RPBE predicts that a native Al interstitial (Alᵢ) in LuAl₃ (space group Pm3̄m, cubic) (remark: the same calculation in r2SCAN missed its lab check on diffusion in compounds) has a migration barrier of 0.11 eV and a Q (formation plus migration), stoichiometric crystal at 300 °C of 1.74 eV.

PBEsol on r2SCAN geometries gives vacancy-assisted Pd migration in ruthenium aluminide (RuAl) (space group Pm3̄m, cubic) (on Ru's site, paired with a vacancy of Ru) (remark: not checked against measurements; activation energies built on it missed their lab check) an Em (3D) of 2.46 eV and a maximum saddle-point energy of the dopant-moving jumps, with the lowest dopant–vacancy pair as zero of 2.10 eV.